## three-step thermal Mo ALD on Mo(110) (cyclopentadienylmolybdenum tricarbonyl hydride, then O2, then H2), doses: 10 Pa for 2 s then 100 Pa for 10 s then 100 Pa for 10 s, with 5 s purges
a mean-field microkinetic model on rev-vdW-DF2 (worse than guessing on published processes) results
remark: this model missed its lab check; the model has no sink for the precursor's carbon, so any that stays limits growth; saturation is unsure, as dense layers rebuild the surface; no growth of Mo, with solid MoO2 favoured; that may be false, as this functional puts deposition too far uphill
net areal density of Mo atoms added per cycle at 100 °C: 0.00 atoms/nm²
net areal density of Mo atoms added per cycle at 200 °C: 0.00 atoms/nm²